Simulation summary

crystal	space group	system	method	remark	result
tetragonal Cu2ZnSnS4 (CZTS)	I-4, No. 82	Te incorporated on the Zn sublattice (Te_Zn), 1 in 4	SCAN+rVV10	-	calculated widest band gap in the vicinity of the Fermi level 0.351 eV; calculated ε(lowest unoccupied) − ε(highest occupied) 0.351 eV
β-NaFeO2-type magnesium silicon nitride	-	Y incorporated on the Mg sublattice (Y_Mg), 1 in 8	hybrid DFT (HSE06)	-	ΔE_sub 1.93 eV
tetragonal ordered Ga0.625Al0.375As	P-4m2, No. 115	Si incorporated on the As sublattice (Si_As) (next to 1 Al and 3 Ga), 1 in 32	DFT (PBEsol)	doubtful	ΔE_sub 1.50 eV
monoclinic Mg2LaPt2	P2/m, No. 10	-	hybrid DFT (HSE06)	-	density of electronic states g(E) within roughly 0.4 eV on either side of the Fermi level 0.422 states/eV per atom
Na2NiVF7	Imma	neutral F vacancy (next to 1 V), 44-atom cell, from the pure elements	DFT (r2SCAN)	not the ground state	formation enthalpy 5.33 eV
orthorhombic ordered InP0.25As0.75	Pmn2_1, No. 31	(100) face, 8.5 Å film	hybrid DFT (HSE06)	-	calculated lowest direct bandgap 1.586 eV
trigonal SrAg2S2	P-3m1, No. 164	Pb incorporated on the Sr sublattice (Pb_Sr), 1 in 9	hybrid DFT (HSE06)	-	ΔE_sub 3.65 eV
monoclinic La4GeBiTe2	P2/m, No. 10	Sb incorporated on the Bi sublattice (Sb_Bi), 1 in 4	r²SCAN+SOC	-	density of electronic states g(E) within roughly 0.4 eV on either side of the Fermi level 0.337 states/eV per atom
monoclinic Ca5LaN4	C2/m, No. 12	(010) face, 3.6 Å film	PET-OMat-S (machine-learned potential)	-	surface energy σ 0.63 J m-2
Hf2NbGe	P4/mmm	neutral Hf-on-Ge antisite, 32-atom cell	DFT (PBEsol)	-	density of electronic states g(E) within roughly 0.4 eV on either side of the Fermi level 0.780 states/eV per atom
FeCo2Se4	C2/m	(001) surface, 5.3 Å film	DFT (PBEsol)	-	work function φ 5.07 eV
monoclinic HgP2	Cm, No. 8	-	PET-OMat-S (machine-learned potential)	without LO-TO splitting	highest optical phonon frequency at Γ 510 cm-1